When a β-cobalt(111) slab (4.0-Å-thick slab) is calculated with LDA, the DOS within ~0.2 eV of EF is 0.782 states/eV per atom, the spin polarisation in the vicinity of the Fermi level is -49.95 %, the maximum atom-resolved spin moment is 1.687 Bohr magnetons, the MAE (positive for easy axis) is 0.097 meV atom⁻¹, the magnetocrystalline anisotropy energy per unit film area (positive for an easy axis) is 0.610 mJ/m² and the orbital moment m_orb of the most strongly magnetic element is 0.056 Bohr magnetons.